Computed values

formula & system & functional & remark & result \\
\hline
H2(ads) → 2 H(ads) on Mo(321) covered with 9.0 CO nm⁻² & surface cell area 1.11 nm² & harmonic transition-state theory on rev-vdW-DF2 & this method missed its lab check on clean surfaces' barriers; the layer has a lower arrangement that the search missed; the search may have missed a lower arrangement of the layer & log10 of the forward rate constant in s⁻¹ at 200 °C 11.6; log10 of the forward rate constant in s⁻¹ at 300 °C 11.8; log10 of the forward rate constant in s⁻¹ at 400 °C 12.0; log₁₀ of the reaction probability per gas-surface collision at 300 °C, without blocking by the layer -1.4 \\
decomposition of surface-bound HCN to surface-bound CN and hydrogen adatom on Rh(100) & - & harmonic transition-state theory on optB88-vdW//rev-vdW-DF2 & the same calculation in rev-vdW-DF2 missed its lab check on barriers & log10 of the forward rate constant in s⁻¹ at 200 °C 7.3; log10 of the forward rate constant in s⁻¹ at 300 °C 8.4; log10 of the forward rate constant in s⁻¹ at 400 °C 9.1; log10 of the reverse reaction rate per site in s⁻¹ at unit coverages and 300 °C 6.3; base-10 logarithm of the reactive sticking coefficient at 300 °C 0.0 \\
reaction RuCp2* → Ru(cyclo[CCHCHCHCH])(Cp)* + H* on Ru(10-15) precovered with 11.8 H per nm² & surface cell area 1.69 nm² & harmonic transition-state theory on RPBE//rev-vdW-DF2 & an adsorbate's ring lies on the surface, and has nearly left its metal; may be too fast, as any rise to the separated fragments isn't counted; the reactant is unbound in this method, so this means little & log10 of the forward rate constant in s⁻¹ at 200 °C 8.6; log10 of the forward rate constant in s⁻¹ at 300 °C 9.4; log10 of the forward rate constant in s⁻¹ at 400 °C 10.0 \\
the reaction Ti(N(CH3)2)2Cl2* + Si* → Ti(N(CH3)2)2Cl* + SiCl* on Si/Ti-terminated C54-TiSi2(131) (axes a < b < c) & - & harmonic transition-state theory on r2SCAN+rVV10//rev-vdW-DF2 & the same calculation in rev-vdW-DF2 missed its lab check on barriers; the saddle has no imaginary mode on a rigid slab; the barrier may be too low, as DFT didn't follow the whole path & log10 of the forward rate constant in site⁻¹ s⁻¹ at 200 °C and unit coverages -0.8; log10 of the forward rate constant in site⁻¹ s⁻¹ at 300 °C and unit coverages 1.8; log10 of the forward rate constant in site⁻¹ s⁻¹ at 400 °C and unit coverages 3.7; log10 of the reverse reaction rate per site in s⁻¹ at unit coverages and 300 °C 0.9 \\
the reaction Al(CH3O)Cl* → Al(CH3O)* + Cl* on Al-terminated D023-ZrAl3(110) & - & harmonic transition-state theory on rev-vdW-DF2 & this method missed its lab check on barriers & log10 of the forward rate constant in s⁻¹ at 200 °C 5.5; log10 of the forward rate constant in s⁻¹ at 300 °C 6.7; log10 of the forward rate constant in s⁻¹ at 400 °C 7.6; log10 of the reverse reaction rate per site in s⁻¹ at unit coverages and 300 °C 11.3 \\
reaction Hf(N(CH3)2)3(NH2)(Cp)* → Hf(N(CH3)2)2(NH2)(Cp)* + N(CH3)2* on Hf/N-terminated HfN(100) & - & harmonic transition-state theory on optB88-vdW//rev-vdW-DF2 & the same calculation in rev-vdW-DF2 missed its lab check on barriers & log10 of the forward rate constant in s⁻¹ at 200 °C 8.7; log10 of the forward rate constant in s⁻¹ at 300 °C 9.5; log10 of the forward rate constant in s⁻¹ at 400 °C 10.1; log10 of the reverse reaction rate per site in s⁻¹ at unit coverages and 300 °C 2.5 \\
the reaction Ni(PF3)4* → Ni(PF3)3* + PF3* on Al/Ni-terminated NiAl(110) precovered with 1.8 CH3CH(CH2)CH3 per nm² & 1.64 nm² cell & harmonic transition-state theory on rev-vdW-DF2 & this method missed its lab check on clean surfaces' barriers; only an estimate, as no saddle converged; may be too fast, as any rise to the separated fragments isn't counted & log10 of the forward rate constant in s⁻¹ at 200 °C -1.9; log10 of the forward rate constant in s⁻¹ at 300 °C 0.7; log10 of the forward rate constant in s⁻¹ at 400 °C 2.6; log₁₀ of the reaction probability per gas-surface collision at 300 °C, without blocking by the layer -11.3 \\
the reaction AlH(CH3)2* → Al(CH3)2* + H* on Al-terminated RuAl(100) precovered with 2.5 Me-amd per nm² & 1.61 nm² cell, Me-amd: N,N'-dimethylacetamidinate & harmonic transition-state theory on optB88-vdW//rev-vdW-DF2 & the same calculation in rev-vdW-DF2 missed its lab check on clean surfaces' barriers & log10 of the forward rate constant in s⁻¹ at 200 °C 4.2; log10 of the forward rate constant in s⁻¹ at 300 °C 5.8; log10 of the forward rate constant in s⁻¹ at 400 °C 7.0; log10 of the reverse reaction rate per site in s⁻¹ at unit coverages and 300 °C 11.0; log₁₀ of the reaction probability per gas-surface collision at 300 °C, without blocking by the layer 0.0 \\
the reaction IrCl(CO)3* → IrCl(CO)2* + CO* on Si-terminated IrSi(011) (axes b < a < c) precovered with 19.1 Ir per nm² & 1.57 nm² cell & harmonic transition-state theory on rev-vdW-DF2 & this method missed its lab check on clean surfaces' barriers; an adsorbed state may be short-lived; it may split as it lands; may be too fast, as any rise to the separated fragments isn't counted & log10 of the forward rate constant in s⁻¹ at 200 °C 12.2; log10 of the forward rate constant in s⁻¹ at 300 °C 12.3; log10 of the forward rate constant in s⁻¹ at 400 °C 12.3 \\
Al(CH3)2(Cp)* ⟶ Al(CH3)2* + (Cp)* on Al/Rh-terminated RhAl (110) & - & harmonic transition-state theory on optB88-vdW//rev-vdW-DF2 & the same calculation in rev-vdW-DF2 missed its lab check on barriers; an adsorbate's ring lies on the surface, and has nearly left its metal; only an estimate, as no saddle converged & log10 of the forward rate constant in s⁻¹ at 200 °C 12.1; log10 of the forward rate constant in s⁻¹ at 300 °C 12.4; log10 of the forward rate constant in s⁻¹ at 400 °C 12.6 \\
surface step AlH(CH3)2(ads) → AlH(CH3)(ads) + CH3(ads) on Al/Sc-terminated Al3Sc(111) with a preadsorbed I coverage of 5.2 nm⁻² & surface cell area 1.16 nm² & harmonic transition-state theory on rev-vdW-DF2 & this method missed its lab check on clean surfaces' barriers; an adsorbed state may be short-lived; only an estimate, as no saddle converged & log10 of the forward rate constant in s⁻¹ at 200 °C 2.8; log10 of the forward rate constant in s⁻¹ at 300 °C 4.3; log10 of the forward rate constant in s⁻¹ at 400 °C 5.4 \\
reaction Co(EtCp)2* → Co(cyclo[C(CHCH3)CHCHCHCH])(EtCp)* + H* on Si-terminated CoSi2(111) precovered with 16.1 Si per nm² & surface cell area 1.49 nm² & harmonic transition-state theory on RPBE//rev-vdW-DF2 & may be too fast, as any rise to the separated fragments isn't counted & log10 of the forward rate constant in s⁻¹ at 200 °C 0.8; log10 of the forward rate constant in s⁻¹ at 300 °C 2.9; log10 of the forward rate constant in s⁻¹ at 400 °C 4.4; base-10 logarithm of the reactive sticking coefficient at 300 °C -14.2 \\
cyclo[CH2CH2CH2CH2CH2]* → cyclo[CH2CH2CH2CH2CH]* + H* on the Al/Cu-terminated η2-CuAl(001) surface (axes b < c < a) & - & harmonic transition-state theory on r2SCAN+rVV10//rev-vdW-DF2 & the same calculation in rev-vdW-DF2 missed its lab check on barriers & log10 of the forward rate constant in s⁻¹ at 200 °C -0.3; log10 of the forward rate constant in s⁻¹ at 300 °C 1.8; log10 of the forward rate constant in s⁻¹ at 400 °C 3.3; log10 of the reverse reaction rate per site in s⁻¹ at unit coverages and 300 °C 1.6; base-10 logarithm of the reactive sticking coefficient at 300 °C -10.2 \\
reaction ZrCpCl3* + SiI3* → ZrCpCl2* + SiClI3* on Si-terminated ZrSi2(021) (axes c < a < b) & - & harmonic transition-state theory on rev-vdW-DF2 & this method missed its lab check on barriers; the saddle has no imaginary mode on a rigid slab; close to its periodic image, so may depend on the cell's size; a lower path, on which other bonds change too, may exist & log10 of the forward rate constant in site⁻¹ s⁻¹ at 200 °C and unit coverages 0.6; log10 of the forward rate constant in site⁻¹ s⁻¹ at 300 °C and unit coverages 2.6; log10 of the forward rate constant in site⁻¹ s⁻¹ at 400 °C and unit coverages 3.9; log10 of the reverse reaction rate per site in s⁻¹ at unit coverages and 300 °C 7.1 \\
decomposition of surface-bound Al(CH3)I to surface-bound Al(CH3) and iodine adatom on Cu(111) & - & harmonic transition-state theory on rev-vdW-DF2 & this method missed its lab check on barriers; a bond is so stretched that an adsorbate may be little more than its pieces & log10 of the forward rate constant in s⁻¹ at 200 °C 11.6; log10 of the forward rate constant in s⁻¹ at 300 °C 11.7; log10 of the forward rate constant in s⁻¹ at 400 °C 11.8 \\
reaction Al(C2H5)2(hfac)* → Al(C2H5)2* + hfac* on Al/Cu-terminated θ-CuAl2(101) & hfac: hexafluoroacetylacetonate & harmonic transition-state theory on RPBE//rev-vdW-DF2 & the path may rise further; only an estimate, as no saddle converged; the reactant is unbound in this method, so this means little & log10 of the forward rate constant in s⁻¹ at 200 °C 2.1; log10 of the forward rate constant in s⁻¹ at 300 °C 4.0; log10 of the forward rate constant in s⁻¹ at 400 °C 5.4 \\